HSE06 run on Pt₂Ta in Cmcm, no. 63, DFT structure at the r2SCAN level, a axis longest and c shortest finished: ballistic conductance per area (across the (001) plane) = 0.526 ×10¹⁵ S/m², ballistic conductance per area (across the (100) plane) = 0.374 ×10¹⁵ S/m², ballistic conductance per area (across the (010) plane) = 0.470 ×10¹⁵ S/m², ballistic conductance per area (across the (110) plane) = 0.458 ×10¹⁵ S/m², ballistic conductance per area (across the (101) plane) = 0.497 ×10¹⁵ S/m², ballistic conductance per area (across the (011) plane) = 0.458 ×10¹⁵ S/m²
LAK run on MnP-type MoAs, r2SCAN-relaxed structure, b < a < c finished: ballistic conductance per area (across the (111) plane) = 0.392 ×10¹⁵ S/m²
r2SCAN run on fcc Cu (remark: not checked against measurements) finished: ballistic conductance per area (across the (001) plane) = 1.11 ×10¹⁵ S/m², ballistic conductance per area (across the (110) plane) = 1.17 ×10¹⁵ S/m², ballistic conductance per area (across the (111) plane) = 1.12 ×10¹⁵ S/m², ballistic conductance per area (mean over all planes) = 1.14 ×10¹⁵ S/m²
r2SCAN run on Mo₅As₄ in I4/m, no. 87, relaxed using the r2SCAN functional finished: ballistic conductance per area (across the (001) plane) = 0.607 ×10¹⁵ S/m², ballistic conductance per area (across the (100) plane) = 0.256 ×10¹⁵ S/m², ballistic conductance per area (across the (110) plane) = 0.255 ×10¹⁵ S/m², ballistic conductance per area (across the (101) plane) = 0.585 ×10¹⁵ S/m², ballistic conductance per area (across the (111) plane) = 0.564 ×10¹⁵ S/m²
HSE06 run on Ti3B4 in Immm (remark: not checked against measurements) finished: ballistic conductance per area (across the (111) plane) = 0.586 ×10¹⁵ S/m², ballistic conductance per area (mean over all planes) = 0.507 ×10¹⁵ S/m²
r2SCAN run on ZrPtSi in Pnma, r2SCAN structure, axes b < a < c finished: ballistic conductance per area (across the (111) plane) = 0.0609 ×10¹⁵ S/m²
r²SCAN + SOC run on bcc Sr, relaxed using the r2SCAN functional finished: ballistic conductance per area (across the (001) plane) = 0.287 ×10¹⁵ S/m², ballistic conductance per area (across the (110) plane) = 0.275 ×10¹⁵ S/m², ballistic conductance per area (across the (111) plane) = 0.274 ×10¹⁵ S/m²
PBEsol run on Y3Pd2Si3 in Cmcm, r2SCAN structure, axes a < b < c finished: ballistic conductance per area (across the (111) plane) = 0.266 ×10¹⁵ S/m²
LAK run on ScCuSi in Pnma, r2SCAN structure, axes b < a < c finished: ballistic conductance per area (across the (001) plane) = 0.232 ×10¹⁵ S/m², ballistic conductance per area (across the (100) plane) = 0.147 ×10¹⁵ S/m², ballistic conductance per area (across the (010) plane) = 0.234 ×10¹⁵ S/m², ballistic conductance per area (across the (110) plane) = 0.217 ×10¹⁵ S/m², ballistic conductance per area (across the (101) plane) = 0.198 ×10¹⁵ S/m², ballistic conductance per area (across the (011) plane) = 0.229 ×10¹⁵ S/m²
LAK run on Rh₇Sc₄Ge₆ in Im3̄m, no. 229, relaxed using the r2SCAN functional finished: ballistic conductance per area (across the (001) plane) = 0.345 ×10¹⁵ S/m², ballistic conductance per area (across the (110) plane) = 0.360 ×10¹⁵ S/m², ballistic conductance per area (across the (111) plane) = 0.364 ×10¹⁵ S/m²
RPBE run on B27 TiSi (remark: not checked against measurements) finished: ballistic conductance per area (across the (001) plane) = 0.232 ×10¹⁵ S/m², ballistic conductance per area (across the (100) plane) = 0.236 ×10¹⁵ S/m², ballistic conductance per area (across the (010) plane) = 0.247 ×10¹⁵ S/m², ballistic conductance per area (across the (110) plane) = 0.242 ×10¹⁵ S/m², ballistic conductance per area (across the (101) plane) = 0.239 ×10¹⁵ S/m², ballistic conductance per area (across the (011) plane) = 0.246 ×10¹⁵ S/m²
r²SCAN + SOC run on SrAg2Ge2 in I4/mmm (remark: not checked against measurements) finished: ballistic conductance per area (across the (001) plane) = 0.547 ×10¹⁵ S/m², ballistic conductance per area (across the (100) plane) = 0.425 ×10¹⁵ S/m², ballistic conductance per area (across the (110) plane) = 0.429 ×10¹⁵ S/m², ballistic conductance per area (across the (101) plane) = 0.446 ×10¹⁵ S/m², ballistic conductance per area (across the (111) plane) = 0.436 ×10¹⁵ S/m², ballistic conductance per area (mean over all planes) = 0.470 ×10¹⁵ S/m²
LAK run on CaCu5-type Cu₅La (remark: not checked against measurements) finished: ballistic conductance per area (across the (0001) plane) = 0.903 ×10¹⁵ S/m², ballistic conductance per area (across the (10-10) plane) = 0.580 ×10¹⁵ S/m², ballistic conductance per area (across the (11-20) plane) = 0.591 ×10¹⁵ S/m², ballistic conductance per area (across the (10-11) plane) = 0.830 ×10¹⁵ S/m², ballistic conductance per area (mean over all planes) = 0.733 ×10¹⁵ S/m²
HSE06 run on Sn₃Zr₅N in P6₃/mcm, no. 193, relaxed using the r2SCAN functional finished: ballistic conductance per area (across the (0001) plane) = 0.346 ×10¹⁵ S/m², ballistic conductance per area (across the (10-10) plane) = 0.237 ×10¹⁵ S/m², ballistic conductance per area (across the (11-20) plane) = 0.239 ×10¹⁵ S/m², ballistic conductance per area (across the (10-11) plane) = 0.320 ×10¹⁵ S/m²
PBEsol run on AlLu₂Si₂ in Immm, no. 71, relaxed using the r2SCAN functional, a the shortest axis and c the longest finished: ballistic conductance per area (across the (001) plane) = 0.336 ×10¹⁵ S/m², ballistic conductance per area (across the (100) plane) = 0.460 ×10¹⁵ S/m², ballistic conductance per area (across the (010) plane) = 0.656 ×10¹⁵ S/m², ballistic conductance per area (across the (110) plane) = 0.539 ×10¹⁵ S/m², ballistic conductance per area (across the (101) plane) = 0.447 ×10¹⁵ S/m², ballistic conductance per area (across the (011) plane) = 0.587 ×10¹⁵ S/m²
LAK run on Nb5Pt3O in P63/mcm, r2SCAN structure finished: ballistic conductance per area (across the (0001) plane) = 0.504 ×10¹⁵ S/m², ballistic conductance per area (across the (10-10) plane) = 0.323 ×10¹⁵ S/m², ballistic conductance per area (across the (11-20) plane) = 0.325 ×10¹⁵ S/m², ballistic conductance per area (across the (10-11) plane) = 0.463 ×10¹⁵ S/m²
r2SCAN run on L21 AlZrCu₂, relaxed using the r2SCAN functional finished: ballistic conductance per area (across the (001) plane) = 0.566 ×10¹⁵ S/m², ballistic conductance per area (across the (110) plane) = 0.604 ×10¹⁵ S/m², ballistic conductance per area (across the (111) plane) = 0.642 ×10¹⁵ S/m²
PBEsol run on MoYC₂ in Pnma, no. 62, r2SCAN-relaxed structure, b < a < c finished: ballistic conductance per area (across the (111) plane) = 0.402 ×10¹⁵ S/m²
RPBE run on α-AlTi₃C₂ (remark: not checked against measurements) finished: ballistic conductance per area (across the (0001) plane) = 0.168 ×10¹⁵ S/m², ballistic conductance per area (across the (10-10) plane) = 0.452 ×10¹⁵ S/m², ballistic conductance per area (across the (11-20) plane) = 0.438 ×10¹⁵ S/m², ballistic conductance per area (across the (10-11) plane) = 0.448 ×10¹⁵ S/m², ballistic conductance per area (mean over all planes) = 0.374 ×10¹⁵ S/m²
r2SCAN run on Li in Im-3m (remark: not checked against measurements) finished: ballistic conductance per area (across the (001) plane) = 0.775 ×10¹⁵ S/m², ballistic conductance per area (across the (110) plane) = 0.769 ×10¹⁵ S/m², ballistic conductance per area (across the (111) plane) = 0.793 ×10¹⁵ S/m², ballistic conductance per area (mean over all planes) = 0.776 ×10¹⁵ S/m²
HSE06 run on Ga₂PtLi in Fm3̄m, no. 225 (remark: not checked against measurements) finished: ballistic conductance per area (across the (001) plane) = 0.686 ×10¹⁵ S/m², ballistic conductance per area (across the (110) plane) = 0.678 ×10¹⁵ S/m², ballistic conductance per area (across the (111) plane) = 0.708 ×10¹⁵ S/m², ballistic conductance per area (mean over all planes) = 0.690 ×10¹⁵ S/m²
PBEsol run on η2-CuAl in C2/m (remark: not checked against measurements) finished: ballistic conductance per area (across the (001) plane) = 0.631 ×10¹⁵ S/m², ballistic conductance per area (across the (100) plane) = 0.560 ×10¹⁵ S/m², ballistic conductance per area (across the (010) plane) = 0.641 ×10¹⁵ S/m², ballistic conductance per area (across the (110) plane) = 0.640 ×10¹⁵ S/m², ballistic conductance per area (across the (101) plane) = 0.594 ×10¹⁵ S/m², ballistic conductance per area (across the (011) plane) = 0.673 ×10¹⁵ S/m²
LAK run on Y2ReC2 in Pnma, r2SCAN structure, axes b < a < c finished: ballistic conductance per area (across the (111) plane) = 0.300 ×10¹⁵ S/m²
HSE06 run on In₂Sr in P6₃/mmc, no. 194, relaxed using the r2SCAN functional finished: ballistic conductance per area (across the (0001) plane) = 0.0431 ×10¹⁵ S/m², ballistic conductance per area (across the (10-10) plane) = 0.0756 ×10¹⁵ S/m², ballistic conductance per area (across the (11-20) plane) = 0.0764 ×10¹⁵ S/m², ballistic conductance per area (across the (10-11) plane) = 0.0703 ×10¹⁵ S/m²
TASK run on LiC₆ in P6/mmm, no. 191 (remark: not checked against measurements) finished: ballistic conductance per area (across the (0001) plane) = 0.278 ×10¹⁵ S/m², ballistic conductance per area (across the (10-10) plane) = 0.733 ×10¹⁵ S/m², ballistic conductance per area (across the (11-20) plane) = 0.717 ×10¹⁵ S/m², ballistic conductance per area (across the (10-11) plane) = 0.547 ×10¹⁵ S/m², ballistic conductance per area (mean over all planes) = 0.600 ×10¹⁵ S/m²
r²SCAN + SOC run on CoW₃B₃ in Cmcm, no. 63, relaxed using the r2SCAN functional, a the shortest axis and c the longest finished: ballistic conductance per area (across the (001) plane) = 0.364 ×10¹⁵ S/m², ballistic conductance per area (across the (100) plane) = 0.335 ×10¹⁵ S/m², ballistic conductance per area (across the (010) plane) = 0.277 ×10¹⁵ S/m², ballistic conductance per area (across the (110) plane) = 0.329 ×10¹⁵ S/m², ballistic conductance per area (across the (101) plane) = 0.339 ×10¹⁵ S/m², ballistic conductance per area (across the (011) plane) = 0.317 ×10¹⁵ S/m²
r2SCAN run on Rh₃La₇ in P6₃mc, no. 186, relaxed using the r2SCAN functional finished: ballistic conductance per area (across the (0001) plane) = 0.299 ×10¹⁵ S/m², ballistic conductance per area (across the (10-10) plane) = 0.234 ×10¹⁵ S/m², ballistic conductance per area (across the (11-20) plane) = 0.236 ×10¹⁵ S/m², ballistic conductance per area (across the (10-11) plane) = 0.285 ×10¹⁵ S/m²
HSE06 run on CsCl-type IrGa in Pm-3m, r2SCAN structure finished: ballistic conductance per area (across the (001) plane) = 0.371 ×10¹⁵ S/m², ballistic conductance per area (across the (110) plane) = 0.356 ×10¹⁵ S/m², ballistic conductance per area (across the (111) plane) = 0.356 ×10¹⁵ S/m²
PBEsol run on NiYB₄ in I4/mmm, no. 139, relaxed using the r2SCAN functional finished: ballistic conductance per area (across the (001) plane) = 0.325 ×10¹⁵ S/m², ballistic conductance per area (across the (100) plane) = 0.325 ×10¹⁵ S/m², ballistic conductance per area (across the (110) plane) = 0.317 ×10¹⁵ S/m², ballistic conductance per area (across the (101) plane) = 0.339 ×10¹⁵ S/m², ballistic conductance per area (across the (111) plane) = 0.332 ×10¹⁵ S/m²
PBEsol run on TiLaGe₃ in P6₃/mmc, no. 194, relaxed using the r2SCAN functional finished: ballistic conductance per area (across the (0001) plane) = 0.235 ×10¹⁵ S/m², ballistic conductance per area (across the (10-10) plane) = 0.211 ×10¹⁵ S/m², ballistic conductance per area (across the (11-20) plane) = 0.214 ×10¹⁵ S/m², ballistic conductance per area (across the (10-11) plane) = 0.213 ×10¹⁵ S/m²
PBEsol run on Ni₆MgGe₆ in P6/mmm, no. 191, relaxed using the r2SCAN functional finished: ballistic conductance per area (across the (0001) plane) = 0.827 ×10¹⁵ S/m², ballistic conductance per area (across the (10-10) plane) = 0.453 ×10¹⁵ S/m², ballistic conductance per area (across the (11-20) plane) = 0.453 ×10¹⁵ S/m², ballistic conductance per area (across the (10-11) plane) = 0.564 ×10¹⁵ S/m²
r²SCAN + SOC run on RuHfSb in F4̄3m, no. 216, relaxed using the r2SCAN functional finished: ballistic conductance per area (across the (001) plane) = 0.720 ×10¹⁵ S/m², ballistic conductance per area (across the (110) plane) = 0.694 ×10¹⁵ S/m², ballistic conductance per area (across the (111) plane) = 0.690 ×10¹⁵ S/m²